DFT results

Formula; System; Functional; Result
transition state in the aqueous oxidation of the Ge-H bond of GeH(GeH3)2-H (a cluster model of germanium) by H2O2 with HCl; "3 further explicit waters, etchant at 1 mol/L, its parts already together, one-step oxidation; at this point: Ge-O forms, H-O forms, Ge-H breaks and O-O breaks"; B3LYP-D4/C-PCM; "Ge-H distance (bond to the leaving group) 1.620 Å; magnitude of the imaginary frequency 796 cm-1; Ge-O distance (forming bond) 3.048 Å; angle between the forming bond and the bond to the leaving group 9 degrees"
second intermediate in the aqueous cleavage of the Ge-H bond of GeH(GeH3)2-H (a cluster model of germanium) by water (helped by ethylenediamine); "3 further explicit waters, etchant at 1 mol/L, associative path; at this point: with the bond broken and a new group on the center"; B3LYP-D4/C-PCM; "Ge-H distance (bond to the leaving group) 5.798 Å; Ge-O distance (new bond) 1.835 Å; angle between the new bond and the bond to the leaving group 46 degrees"
gaseous GeH2FCl⁺; doublet, cation of: chlorofluorogermane; ωB97X-D3(BJ); "Ge-H distance (center to ligand) 1.517 Å; Ge-F distance 1.692 Å; Ge-Cl distance 2.377 Å; Cl-Ge-F angle 99 degrees; Cl-Ge-H angle 97 degrees; F-Ge-H angle 113 degrees"
gaseous GeH(OMe)⁺; doublet, cation of: hydrido(methoxo)germanium; ωB97X-D3(BJ); "Ge-H distance (center to ligand) 1.570 Å; Ge-O distance 1.690 Å; H-Ge-O angle 109 degrees"
gaseous GeH(OMe)3⁺; doublet, cation of: trimethoxygermane; ωB97X-D3(BJ); "Ge-H distance (center to ligand) 1.516 Å; shortest Ge-O distance (center to ligand) 1.717 Å; longest Ge-O distance (center to ligand) 2.002 Å; smallest H-Ge-O angle 98 degrees; largest H-Ge-O angle 122 degrees; smallest O-Ge-O angle 99 degrees"
gaseous GeH3(OtBu); name: (tert-butoxy)germane; ωB97X-D3(BJ); "Ge-H distance (center to ligand) 1.541 Å; Ge-O distance 1.777 Å; smallest H-Ge-H angle 109 degrees; largest H-Ge-H angle 111 degrees; smallest H-Ge-O angle 104 degrees; largest H-Ge-O angle 111 degrees"
second transition state in the aqueous cleavage of the Ge-H bond of Ge(GeH3)3-H (a cluster model of germanium) by OH⁻; "3 further explicit waters, etchant at 1 mol/L, direct path with no adduct; at this point: H transfer"; B3LYP-D4/C-PCM; "Ge-H distance (bond to the leaving group) 3.418 Å; magnitude of the imaginary frequency 1303 cm-1"
gaseous GeH2(iPr); name: dihydrido(isopropyl)germanium; ωB97X-D3(BJ); "Ge-H distance (center to ligand) 1.549 Å; Ge-C distance (center to ligand) 1.970 Å; C-Ge-H angle 111 degrees; H-Ge-H angle 109 degrees"
gaseous GeH2(SiH3)⁻; singlet, anion of: dihydrido(silyl)germanium; ωB97X-D3(BJ); "Ge-H distance (center to ligand) 1.601 Å; Ge-Si distance 2.407 Å; H-Ge-H angle 94 degrees; H-Ge-Si angle 92 degrees"
gaseous GeH3(iBu); -; PBE0-D3(BJ); "Ge-H distance (centre to ligand) 1.531 Å; Ge-C distance (centre to ligand) 1.955 Å; intrinsic atomic orbital charge on the central Ge 0.47 e; Bader charge on the central Ge 1.41 e"
second transition state in the aqueous cleavage of the Ge-H bond of Ge(SiH3)3-H (a cluster model of SiGe) by F⁻; "3 further explicit waters, etchant at 1 mol/L, direct path with no adduct; at this point: H transfer"; B3LYP-D4/C-PCM; "Ge-H distance (bond to the leaving group) 3.770 Å; magnitude of the imaginary frequency 1129 cm-1"
intermediate in the aqueous cleavage of the Ge-H bond of GeH(GeH3)2-H (a cluster model of germanium) by NH3; "3 further explicit waters, etchant at 1 mol/L, direct path with no adduct; at this point: with the bond broken and a new group on the center"; B3LYP-D4/C-PCM; "Ge-H distance (bond to the leaving group) 3.833 Å; Ge-N distance (new bond) 1.972 Å; angle between the new bond and the bond to the leaving group 39 degrees"
third transition state in the aqueous cleavage of the Ge-H bond of Ge(GeH3)F2-H (a cluster model of germanium) by HF2⁻; "3 further explicit waters, etchant at 1 mol/L, associative path; at this point: Ge-H breaks and H transfer"; B3LYP-D4/C-PCM; "Ge-H distance (bond to the leaving group) 1.798 Å; magnitude of the imaginary frequency 710 cm-1"
second transition state in the aqueous cleavage of the Ge-H bond of GeF3-H by HF2⁻; "3 further explicit waters, etchant at 1 mol/L, associative path; at this point: Ge-F forms and H transfer"; B3LYP-D4/C-PCM; "Ge-H distance (bond to the leaving group) 1.520 Å; magnitude of the imaginary frequency 76 cm-1; Ge-F distance (forming bond) 2.615 Å; angle between the forming bond and the bond to the leaving group 72 degrees"
gaseous GeH(NH2)⁺; doublet, cation of: amidohydridogermanium; ωB97X-D3(BJ); "Ge-H distance (center to ligand) 1.552 Å; Ge-N distance 1.740 Å; H-Ge-N angle 117 degrees"
first transition state in the aqueous cleavage of the Ge-H bond of GeH3-H by OH⁻; "3 further explicit waters, etchant at 1 mol/L, associative path; at this point: Ge-O forms"; B3LYP-D4/C-PCM; "Ge-H distance (bond to the leaving group) 1.643 Å; magnitude of the imaginary frequency 53 cm-1; Ge-O distance (forming bond) 2.262 Å; angle between the forming bond and the bond to the leaving group 178 degrees"
gaseous GeH2; -; PBE0-D3(BJ); "Ge-H distance (centre to ligand) 1.589 Å; intrinsic atomic orbital charge on the central Ge 0.20 e; Bader charge on the central Ge 0.81 e"
gaseous GeHFCl2⁻; doublet, anion of: dichlorofluorogermane; ωB97X-D3(BJ); "Ge-H distance 1.560 Å; Ge-F distance 1.775 Å; Ge-Cl distance (center to ligand) 2.376 Å; Cl-Ge-Cl angle 159 degrees; Cl-Ge-F angle 96 degrees; Cl-Ge-H angle 97 degrees"
gaseous GeH3(OtBu)⁺; doublet, cation of: (tert-butoxy)germane; ωB97X-D3(BJ); "Ge-H distance (center to ligand) 1.525 Å; Ge-O distance 1.907 Å; smallest H-Ge-H angle 115 degrees; largest H-Ge-H angle 117 degrees; smallest H-Ge-O angle 99 degrees; largest H-Ge-O angle 103 degrees"
gaseous GeHMeCl⁻; singlet, anion of: chlorohydrido(methyl)germanium; ωB97X-D3(BJ); "Ge-H distance (center to ligand) 1.611 Å; Ge-C distance 2.028 Å; Ge-Cl distance 2.358 Å; C-Ge-Cl angle 94 degrees; C-Ge-H angle 95 degrees; Cl-Ge-H angle 94 degrees"
transition state in the aqueous cleavage of the Ge-H bond of Ge(SiH3)3-H (a cluster model of SiGe) by HF2⁻; "3 further explicit waters, etchant at 1 mol/L, direct path with no adduct; at this point: Ge-F forms, Ge-H breaks and H transfer"; B3LYP-D4/C-PCM; "Ge-H distance (bond to the leaving group) 1.953 Å; magnitude of the imaginary frequency 435 cm-1; Ge-F distance (forming bond) 2.014 Å; angle between the forming bond and the bond to the leaving group 177 degrees"
the second transition state in the aqueous cleavage of the Ge-H bond of Ge(SiH3)F2-H (a cluster model of SiGe) by HF; "3 further explicit waters, etchant at 1 mol/L, associative path; at this point: Ge-H breaks and H transfer"; B3LYP-D4/C-PCM; "Ge-H distance (bond to the leaving group) 1.914 Å; magnitude of the imaginary frequency 588 cm-1"
gaseous GeH2(CF3)⁻; singlet, anion of: dihydrido(trifluoromethyl)germanium; ωB97X-D3(BJ); "Ge-H distance (center to ligand) 1.599 Å; Ge-C distance 2.075 Å; C-Ge-H angle 92 degrees; H-Ge-H angle 94 degrees"
gaseous GeH2⁻; doublet, anion of: germylene; ωB97X-D3(BJ); "Ge-H distance (center to ligand) 1.615 Å; H-Ge-H angle 92 degrees"
intermediate in the aqueous cleavage of the Ge-H bond of Ge(GeH3)2F-H (a cluster model of germanium) by water; "3 further explicit waters, in pure water, associative path; at this point: adduct"; B3LYP-D4/C-PCM; "Ge-H distance (bond to the leaving group) 1.536 Å; Ge-O distance (new bond) 2.523 Å; angle between the new bond and the bond to the leaving group 77 degrees"
the transition state of the gas-phase insertion GeH4 + SiCl2 → GeH3SiHCl2; singlet path; ωB97X-D3(BJ); "Ge-H distance (breaking bond) 1.84 Å; Ge-H Mayer bond order (breaking bond) 0.34; Ge-Si distance (forming bond) 2.45 Å; Ge-Si Mayer bond order (forming bond) 0.72; Si-H distance (forming bond) 1.68 Å; Si-H Mayer bond order (forming bond) 0.58"
GeH4 + SiH2Cl2 → GeH3Cl + SiH3Cl (gas-phase ligand exchange); -; ωB97X-D3(BJ); "Ge-H distance (reacting bond in the first reactant) 1.53 Å; Ge-H Mayer bond order (reacting bond in the first reactant) 0.96; Hirshfeld charge on the Ge in the first reactant 0.24 e; Si-Cl distance (reacting bond in the second reactant) 2.04 Å; Si-Cl Mayer bond order (reacting bond in the second reactant) 1.18; Hirshfeld charge on the Si in the second reactant 0.35 e"
transition state in the aqueous cleavage of the Ge-H bond of GeH(GeH3)2-H (a cluster model of germanium) by HF2⁻; "3 further explicit waters, etchant at 1 mol/L, direct path with no adduct; at this point: Ge-F forms, Ge-H breaks and H transfer"; B3LYP-D4/C-PCM; "Ge-H distance (bond to the leaving group) 1.956 Å; magnitude of the imaginary frequency 536 cm-1; Ge-F distance (forming bond) 1.997 Å; angle between the forming bond and the bond to the leaving group 175 degrees"
transition state in the aqueous oxidation of the Ge-H bond of GeH(GeH3)2-H (a cluster model of germanium) by HOCl; "3 further explicit waters, etchant at 1 mol/L, one-step oxidation; at this point: Ge-O forms, H-O forms, Ge-H breaks and O-Cl breaks"; B3LYP-D4/C-PCM; "Ge-H distance (bond to the leaving group) 1.648 Å; magnitude of the imaginary frequency 709 cm-1; Ge-O distance (forming bond) 3.011 Å; angle between the forming bond and the bond to the leaving group 9 degrees"